First-principles data

Compound & Symmetry & Case & Method & Result \\
\hline
Mg2ZnTe3 & Cc & - & r²SCAN & K_0 41 GPa \\
InS3Sc & #36 & - & Boltzmann equation in r2SCAN+rVV10 & coherence fraction κ_C/(κ_P + κ_C) at 300 K from r2SCAN BTE calculations 2.39 %; anisotropy factor κ_lat(max)/κ_lat(min) at T = 300 K from the BTE with the r2SCAN meta-GGA 5.67; 300 K lattice thermal conductivity (LTC) in the lowest-κ direction from r2SCAN Boltzmann transport calculations 1.36 W/m·K; ⟨Γ/ω⟩ (phonon BTE, r2SCAN, 300 K) 1.81 %; κ_l,avg (300 K, phonon BTE, r2SCAN) 4.91 W/m·K \\
TbVO4 & I41/amd & (310) surface & r²SCAN & specific surface energy 0.8 J m⁻² \\
Ca3MoO6 & #148 & - & G0W0@r2SCAN & G0W0 onset of fast impact ionisation for electrons 9.26 eV; calculated G₀W₀ QP energy gap taken as input to the ionization rates 4.69 eV; onset energy of fast impact ionization for holes (G0W0) 16.1 eV; G0W0 quasiparticle lifetime of electrons 15 eV above the conduction band minimum 1.25 fs \\
zinc-blende magnesium selenide & - & temperature: 300, mass of: Mg, mass: 65.4 & Boltzmann equation in r2SCAN, with Mg's mass set to 65.4 & relative coherence contribution to the lattice thermal conductivity at 300 K (BTE, r2SCAN, one element's mass changed) 1.00 %; Γ_4ph/Γ_total of heat-carrying phonons at 300 K (r2SCAN, BTE, mass of one element changed) 13.0 %; mean free path above which phonons carry half of the heat at 300 K (Boltzmann transport equation, r²SCAN, altered mass for one element) 59.8 nm; a-axis lattice thermal conductivity κ_lat at 300 K with mass substitution on one element (r2SCAN, phonon BTE) 17.91 W/m·K; b-axis lattice thermal conductivity at 300 K (BTE, r2SCAN) with the atomic mass of one element changed 17.91 W/m·K; κ_ph ∥ c (300 K, phonon BTE, DFT-r2SCAN, modified mass for one element) 17.91 W/m·K \\
CdGa4P4S & Cm & - & HSE06 & calculated smallest direct gap 2.43 eV; calculated band gap with SOC 2.40 eV; crystal density 4.27 g/cm^3; formation energy with respect to competing phases 35 meV atom⁻¹ \\
AgGaS3Zn & #21 & temperature: 300, carriers: holes, doping: 19 & r2SCAN's bands with HSE06's correction to the gap (with spin-orbit coupling) & calculated band gap with SOC 2.08 eV \\
K2MnNaO4 & #11 & - & r2SCAN+U & lowest optical phonon frequency 61 1/cm \\
La2MgMnO6 & #14 & gap: HSE06, wavelength: 193, thickness: 500 & r2SCAN+U with independent particles and HSE06's gap, where absorption reaches 1 per μm & photon energy at which the absorption coefficient reaches 1 μm⁻¹ 4.28 eV \\
BaMn2O4 & #57 & - & r2SCAN+U, with HSE06's ε∞ & static relative permittivity 13 \\
Fe5GeRh4 & #12 & - & r²SCAN & atomic volume 13 Å3/atom \\
CuIn2Se4 & #82 & - & r2SCAN+rVV10, with independent particles & film extinction coefficient at 365 nm 0.92; refractive index n of the film at 365 nm 2.72 \\
AsCdIn3Te4 & #1 & - & r2SCAN+rVV10 & lowest optical phonon frequency ω_opt(Γ) 50 1/cm; maximum zone-center phonon frequency with LO-TO splitting 225 1/cm; maximum eigenvalue of the total (electronic + ionic) static dielectric tensor 12.6 \\
BaF6Mg2 & #123 & - & r²SCAN & G 29 GPa; elastic modulus 77 GPa \\
Ga2Al4O8(O2) & Pnnm & (100) surface & r²SCAN & specific surface energy 1.0 J m⁻² \\
Bi2SrTe4 & #166 & temperature: 600, bands: hse06, doping: 19 & Boltzmann transport in two models of scattering (r2SCAN's bands fitted to HSE06's, with spin-orbit coupling) & two-signed Seebeck coefficient at 600 K 0.0 μV K⁻¹ \\